First-principles data

amorphous ternary oxide containing gallium and zinc in a mole ratio of 1 to 2, Zn atom (neighbours O at 1.85, 1.94 and 2.09 Å; H at 1.83 Å; nearest metal Zn at 2.69 Å; 1.83 Å from the defect) at an O vacancy holding two H (charge +2; as one H on metal and a hydroxyl; the missing O was bonded to 1 Ga and 3 Zn; nearest metals Ga at 1.9 Å, Zn at 1.9 Å, Zn at 2.1 Å, Zn at 2.8 Å and Zn at 3.3 Å)
functional: HSE06 on r2SCAN geometries
remark: such values missed their lab check; a learned potential made the glass
⁶⁷Zn quadrupole coupling constant (C_Q): -37.2 MHz
EFG tensor asymmetry: 0.36

gaseous TaCl3(OH), name: trichloro(hydroxo)tantalum
functional: r2SCAN-D4//ωB97X-D3(BJ)
remark: not checked against measurements
IE_v: 7.35 eV
adiabatic ionization energy: 6.61 eV
EA_vert: 0.78 eV
adiabatic electron affinity: 1.46 eV
vertical photodetachment energy of the anion: 2.33 eV

gaseous Si(SiH3)Cl3, name: trichloro(silyl)silane
functional: ωB97M-V//ωB97X-D3(BJ)
IE_v: 10.61 eV
adiabatic ionization energy: 9.74 eV

gas-phase reaction SiH3(OiPr) → SiH3(OH) + propene
functional: CCSD(T)//PBE0-D3(BJ)
remark: not checked against measurements
ΔH_rxn at 298 K: 58.0 kJ/mol

a-HfO2 with an areal fluorine density of 6.7×10¹⁴ cm⁻², ligand transfer F* + SiCl4 → Cl* + SiFCl3, which hands Cl to a top Hf atom (originally bonded to 5 F and 1 O), 1.19 nm² cell
functional: RPBE//r2SCAN+rVV10
remark: r2SCAN+rVV10 missed its lab check on barriers; one patch of a glass that a learned potential made; the surface is metastable, as it has a lower form
intrinsic barrier from the adsorbed state: 0.69 eV
apparent activation barrier relative to the separated reactants: 1.06 eV
barrier for the reverse step, starting from the adsorbed products: 0.67 eV
effective barrier including desorption, defined as the largest rise from any state to a later state: 1.06 eV

N-adsorbed Al(110) (θ = 6.7 N/nm², initially adsorbate-free surface), reaction 1/2 N2(g) → N(surface), 0.90 nm² cell
functional: r2SCAN+rVV10
remark: this method missed its lab check; a rebuilt layer, which a real surface needn't reach
cumulative average reaction energy up to this coverage, starting from zero: -1.93 eV
ΔE_r averaged over the coverage interval starting at 4.4 nm⁻² and ending at this coverage: -2.29 eV

GaN(0001) with an overlayer of Al2O3, O atom (bonded to 2 Al at 1.81 to 1.90 Å and 1 Ga at 1.87 Å; 2.7 Å from the defect's centre; 0.8 Å into the amorphous Al2O3 from the interface at the Ga face (0001) of GaN) at an O vacancy (charge 0; 0.8 Å into the amorphous Al2O3 from the interface at the Ga face (0001) of GaN) in a stack
functional: r2SCAN ΔSCF on HSE06 geometries
remark: atoms' shifts narrowly missed their lab check; one small model of the interface; the glass has partly ordered
O 1s core-level shift relative to the same atom in the defect-free structure: 0.11 eV

the first transition state in the aqueous oxidation of the Si-H bond of SiH2(SiH3)-H (a cluster model of silicon) by peracetic acid, 3 further explicit waters, etchant at 1 mol/L, multistep oxidation; at this point: Si-O forms
functional: ωB97M-V/SMD//B3LYP-D4
Wiberg index of the scissile Si–H bond to the leaving group: 0.94
intrinsic atomic orbital partial charge on the central silicon atom: 0.47 e
partial charge on the leaving hydrogen from intrinsic atomic orbital analysis: -0.14 e
Wiberg bond index of the forming Si–O bond: 0.11

the Rh adatom on Rh-terminated Pnma Rh2Si(100), ideal cut, lowest-energy termination
functional: DFT (PBEsol)
remark: the same calculation in r2SCAN missed its lab check on pure metals' adatoms; a lower path may exist
energy barrier to migration at right angles to [010]: 1.80 eV
diffusion activation energy Q = E_f + E_m across [010], stoichiometric crystal at 300 °C: 2.36 eV

CH2CHCHCH2O(ads) → CH2CHCHCH2(ads) + O(ads) on the Rh(111) surface
functional: optB88-vdW//rev-vdW-DF2
remark: the same calculation in rev-vdW-DF2 missed its lab check
barrier height from the adsorbed reactant to the transition state: 0.67 eV

As_Si at the CoSi2(111)/β-Si3N4(0001) coincidence interface (Si-terminated CoSi2), one solute atom per 0.49 nm², matched at 4:1 surface cells, rotated by 0°, Si3N4 strained by -1.2% and -1.2%
functional: DFT (r2SCAN)
remark: not checked against measurements; an idealized interface, with no sites tried inside the Si3N4
lowest segregation energy, referenced to a substitutional site in bulk CoSi2 (negative values favour segregation): -0.11 eV

single gas-phase pair of neutral P and Sc atoms, lowest electronic state found, spin-unrestricted
functional: scalar-relativistic CCSD(T)
remark: less sure, as one determinant describes the pair poorly; unlike r2SCAN's
excess of α over β electrons at an interatomic distance of 1.3 Å: 0.00

interstitial Ga solute atom in hydrogen-containing amorphous silicon nitride (SiN:H, 20% H), Fermi level at mid-gap
functional: DD-PBE0 on r2SCAN geometries
remark: not checked against measurements; the glass is a bond-switching model; the guest binds to a flaw of the glass in some cells
charge state with the lowest formation energy: 1 e

amorphous ternary oxide containing indium and gallium in a mole ratio of 3 to 1, O atom (bonded to 2 In and 1 Ga; 3.05 Å from the defect) at an O vacancy holding one H (charge +1; as H on metal; the missing O was bonded to 3 In and 1 Ga; nearest metals Ga at 1.8 Å, In at 2.3 Å, In at 2.4 Å, In at 2.8 Å and In at 3.7 Å)
functional: LAK on r2SCAN geometries
remark: such values missed their lab check; a learned potential made the glass
¹⁷O quadrupolar coupling constant C_Q: 4.48 MHz

argutite (germanium dioxide), (V(O)–F(O)) defect complex, in the lowest form on its migration path
functional: DFT (PBEsol)
remark: a rival form or path lies close; not checked against measurements
lowest diagonal component of the elastic dipole tensor in its principal axes, for charge state +1 and a Fermi level at the valence band edge (positive if it swells the crystal): -7.6 eV
second-largest principal value of the elastic dipole tensor P_ij at q = +1 with the Fermi level at the valence band edge (positive sign for expansion): -0.4 eV
P_1 in the +1 charge state for E_F = E_v (elastic dipole principal values ordered P_1 ≥ P_2 ≥ P_3, positive for dilatation of the crystal): 4.4 eV

[HfF3(H2O)5]⁺ in aqueous solution, dodecahedral, singlet
functional: ωB97M-V/SMD//B3LYP-D4 with no outer waters
remark: a structure keeps a stray imaginary mode
HOMO level: -12.275 eV
LUMO eigenvalue (state may have diffuse character): 0.515 eV
ΔE_solv (continuum model): -367.4 kJ/mol
dipole moment about the center of mass: 8.19 D

Hf-doped wurtzite GaN with Hf on 12.5% of cation sites and charge-compensating vacancies on 4.17% of cation sites, stress-free, one quasi-random Ga40Hf6N48 cell
functional: r2SCAN+rVV10
density: 6.705 g/cm3
effective polar phonon frequency (⊥ c): 541 cm^-1
effective polar phonon frequency along c: 401 cm^-1

layer of ethylbenzene adsorbed on the Mo(111) surface, 1.2 nm² cell, PhEt: ethylbenzene
functional: RPBE//rev-vdW-DF2
remark: not checked against measurements
average chemisorption or physisorption energy per adsorbate at 0.8 per nm², negative if bound: -0.23 eV
average chemisorption or physisorption energy per adsorbate at 1.7 per nm², negative if bound: 0.05 eV
average chemisorption or physisorption energy per adsorbate at 2.5 per nm², negative if bound: 0.17 eV
average chemisorption or physisorption energy per adsorbate at 3.3 per nm², negative if bound: 0.60 eV

the gas-phase dissociation MoSCl → MoCl + S
functional: B2GP-PLYP-D3(BJ)//ωB97X-D3(BJ)
remark: not checked against measurements
ΔE_diss(0 K): 4.49 eV

rutile tin dioxide (space group P42/mnm, no. 136), Ta(Sn), charge +1, no free-carrier scattering, averaged over directions
functional: PBEsol (partly with r2SCAN force constants) + T-matrix and Boltzmann transport
remark: the same calculation in r2SCAN missed its lab check on dopants that give free carriers; the defect's scattering is probably a little low
κ_L at 300 K with 1 × 10¹⁷ defects/cm³: 38.4 W/mK
phononic thermal conductivity at 300 K with 1 × 10¹⁸ defects per cubic centimeter: 38.2 W/mK
κ_ph (T = 300 K, n_def = 1 × 10¹⁹ cm⁻³): 37.1 W/mK
κ_ph (T = 300 K, N_def = 1 × 10²⁰ cm⁻³): 30.5 W/mK
phononic thermal conductivity at 300 K with 1 × 10²¹ defects per cubic centimetre: 16.4 W/mK

(110)-oriented cobalt monosilicide surface (space group P213, no. 198), outer planes as cut: Co/CoSi/Si/Si at depths of 0.0/0.7/1.2/1.6 Å
functional: RPBE//rev-vdW-DF2
remark: not checked against measurements
specific surface energy: 2.3 J/m^2

amorphous In-Ga oxide (In:Ga = 1:1), O atom (neighbours In at 2.17 Å (which has 5 O), In at 2.20 Å (5 O), In at 2.31 Å (7 O), In at 2.33 Å (6 O); 3.06 Å from the defect) at an O vacancy (charge +1; the missing O was bonded to 3 In and 1 Ga; nearest metals In at 2.1 Å, In at 2.2 Å, In at 2.5 Å, Ga at 3.2 Å and Ga at 3.2 Å)
functional: LAK on r2SCAN geometries
remark: not checked against measurements; a learned potential made the glass; this form is never the stable one in HSE06
¹⁷O isotropic hyperfine coupling constant: -47.9 MHz
smallest-magnitude principal value of the ¹⁷O hyperfine tensor: -41.3 MHz
¹⁷O hyperfine principal value (intermediate in magnitude): -41.6 MHz
principal ¹⁷O hyperfine coupling constant of largest magnitude: -61.0 MHz

the reaction IrCp(CO)2* → IrCp(CO)* + CO* on Al/Ir-terminated IrAl(110)
functional: optB88-vdW//rev-vdW-DF2
remark: the same calculation in rev-vdW-DF2 missed its lab check
barrier height from the adsorbed reactant to the transition state: 0.23 eV
transition-state energy relative to the gas-phase reactant: -2.53 eV

reaction TiNI* + H* → TiN* + HI* on N/Ti-terminated TiN(100)
functional: harmonic transition-state theory on r2SCAN+rVV10//rev-vdW-DF2
remark: the same calculation in rev-vdW-DF2 missed its lab check on barriers; no saddle, and the path may rise further
log10(k_f/s⁻¹) at 200 °C, per site at unit coverages: -15.6
log10(k_f/s⁻¹) at 300 °C, per site at unit coverages: -10.4
log10(k_f/s⁻¹) at 400 °C, per site at unit coverages: -6.7
300 °C reverse rate constant per site at unit coverages, log10(k/s⁻¹): 13.1

polar o-Hf0.5Zr0.5O2 with 12.5% of the cations replaced by In and 3.12% of the O sites left vacant as compensation, stress-free, one quasi-random Hf14Zr14In4O62 cell
functional: DFT (r2SCAN)
remark: not checked against measurements
a-axis lattice parameter: 5.258 angstrom
b lattice parameter: 5.068 angstrom
unit-cell edge c: 5.114 angstrom

H/Si(110) (H-capped everywhere but the reacting site), band of the bend of SiH bonded to Ge (mixed with the bend of SiH bonded to three Si; one mode per cell) at the reacting site after the step SiH3* → SiH* + H2(g) (at two bonded surface atoms (Ge-SiH3 and Ge-H)), 1.3 nm² cell
functional: r2SCAN+rVV10
remark: not checked against measurements; this method's intensities are noisy on Si and Ge, and weak ones by twofold or more; the product may have lower forms
infrared intensity per cell for polarization perpendicular to the surface: 3.6 km/mol

dissociative electron attachment to gas-phase GeH(OH)2 forming OH⁻ and GeH(OH)
functional: ωB97M-V//ωB97X-D3(BJ)
remark: not checked against measurements
thermodynamic threshold (T = 0 K): 0.97 eV

clean (0001) surface of ruthenium, reaction [C2H5S]* + Hf(NMe2)4 → NMe2* + [C2H5S]Hf(NMe2)3 (Hf(NMe2)4 = tetrakis(dimethylamido)hafnium) at a full inhibitor layer of ethanethiol (bound by EtSH → C2H5S* + ½ H2; 6.3 per nm²), less one molecule per cell,, 1.57 nm² cell, gas at 10 Pa
functional: transition-state theory on optB88-vdW//r2SCAN+rVV10
remark: not checked against measurements; from a constrained structure, not a true saddle; the final products' energy is unknown; with estimated vibrations
log10 of the net rate per site in s⁻¹ at 150 °C, ignoring competing reactions: -38.5
log10 of the net rate per site in s⁻¹ at 250 °C, ignoring competing reactions: -32.5
log10 of the net rate per site in s⁻¹ at 350 °C, ignoring competing reactions: -28.3

a-Al2O3 (7.2 OH/nm²), reaction [C4H9O3P]H* + Mo(NtBu)2(NMe2)2 → [C4H9O3P]Mo(NtBu)2(NMe2)* + HNMe2 (Mo(NtBu)2(NMe2)2 = bis(tert-butylimido)bis(dimethylamido)molybdenum) at a full inhibitor layer of butylphosphonic acid (bound by BuPO3H2 + OH* → PC4H10O3* + H2O; 5.4 per nm²), 1.11 nm² cell, gas at 10 Pa
functional: transition-state theory on r2SCAN+rVV10
remark: not checked against measurements; crowded by its periodic images; one patch of a glass that a learned potential made; the reference layer relaxed to a lower form; the slab has a lower form; with estimated vibrations
Arrhenius activation energy referenced to the adsorbed state at 250 °C: 1.11 eV
log10 of the pre-exponential factor for the reaction from the adsorbed state in s⁻¹ at 250 °C: 12.5
log k (base 10, k in s⁻¹) for the surface reaction from the adsorbed state at 250 °C: 1.8

otherwise Cl-terminated Si(001)-(2×1), reaction SiCl2(g) → SiCl2* (addition to dangling bonds; the Si atom bridges the two sites) at the two atoms of one dimer (bare Ge and bare Ge), 2.36 nm² cell
functional: HSE06-D3(BJ)//r2SCAN+rVV10 with a ωB97M-V cluster correction
remark: not checked against measurements; one of the step's bonds has already formed
adsorption energy of the reactant before it reacts (negative values mean binding): -1.28 eV

reaction Ta((CH3)3CNH)(NH2)* + H* → Ta(NH2)* + (CH3)3CNH2* on N-terminated ε-TaN(10-11)
functional: RPBE//rev-vdW-DF2
remark: this method puts whole depositions too far uphill
reaction energy at infinite separation of the adsorbed species: 0.91 eV

layered hexagonal Al0.67Sc0.33N doped with 8.33 cat% Ga, held flat, clamped to the wurtzite phase's (0001) plane at -3% biaxial strain, one quasi-random Al28Sc16Ga4N48 cell
functional: DFT (r2SCAN)
remark: the same calculation in HSE06 missed its lab check
theoretical band gap (counting any defect levels): 2.2 eV